DFT (r2SCAN) predicts that a Zn-for-Pd substitution (next to 7 Mg, 6 Pd and 1 Sn) in Mg5Pd6Sn (P2/m) (site fraction 1/12) has an a-axis lattice constant of 4.510 Å, a b of 6.384 Å, a lattice parameter c of 7.112 Å, a mean distance between the dopant and its 14 nearest neighbours of 2.953 Å and a ΔV/V (per-atom volumes) of 0.769 %.
r²SCAN-L predicts that a Re-for-Au substitution in α-TiAu (site fraction 1/16) (remark: doubtful: the average over energy may be far from the value at the Fermi level itself, and can even change the other way) has an electronic DOS in a window of about ±0.4 eV centered on the Fermi energy of 0.677 states/eV per atom.
DFT (r2SCAN) predicts that a neutral Os vacancy defect in B2 osmium monosilicide (32-site supercell) has an average outward breathing displacement of the defect's nearest neighbours of -0.123 Å and a greatest distance moved by any host atom of 0.123 Å.
DFT (r2SCAN) gives CaZn2GaSi(100) (I-4m2) (d_slab = 6.0 Å) a work function Φ of 3.93 eV.
MS0 predicts that Cr substituting for Fe (next to 4 Fe, 4 Mn and 4 Ni) in MnFe2Ni2 (P4/mmm) (12.5% Cr) has a maximum local spin moment of 3.633 μB.
DFT (PBEsol) gives TiVRhGa(110) (F-43m) (d_slab = 6.5 Å) a surface energy γ of 2.23 J m⁻².
SevenNet-l3i5 (machine-learned potential) predicts that Sr2NF (strontium nitride fluoride) (Fd-3m) has a mean atomic volume of 19.3 Å³/atom.
SevenNet-l3i5 (machine-learned potential) gives La2Cu2O5(100) (Pbam) (d_slab = 8.1 Å) a surface energy γ of 1.27 J m⁻².
r²SCAN+D3(BJ) gives a neutral B vacancy defect in AlBNP (R3m) (64-atom cell, chemical potentials of the pure elements) a formation energy of 3.56 eV.
HSE03 predicts that YPdAs2 (C2/m) has an electronic DOS in a window of about ±0.4 eV centered on the Fermi energy of 0.499 states/eV per atom.
hybrid DFT (HSE06) gives a neutral Ge antisite on the Se site (site 3 of 3) in Sn2Ge3S2Se3 (Cm) (30-atom cell, chemical potentials of the pure elements) (remark: doubtful: it includes the strain energy of another functional's geometry) a formation energy of 1.59 eV.
MACE-MPA-0 (machine-learned potential) gives HfZrRuRh(110) (F-43m) (d_slab = 4.6 Å) a surface energy γ of 1.60 J m⁻².